Simulation summary

compound; space group; system; method; remark; vacuum work function [eV]; experimental value
Nb₂C(112̄0) surface; P3̄m1; 7.8 Å film; DFT (PBEsol); -; 3.4; -
C49 TiSi₂(001) surface; -; 5.3 Å film; DFT (r2SCAN); -; 4.5; TiSi2 (Fddd): work function = 3.95 eV
rhombohedral Bi(101̄1) surface; -; 11.1 Å film; DFT (PBEsol); doubtful; 4.3; Bi (R-3m): work function = 4.22 eV (relatively uncertain value, photoemission)
K; Im-3m; (111) surface, 12.2 Å film; PBE+D2; doubtful: the k-mesh, or the interpolation on it, may be too coarse; 2.2; K (Im-3m): work function = 2.22 eV (average over surfaces)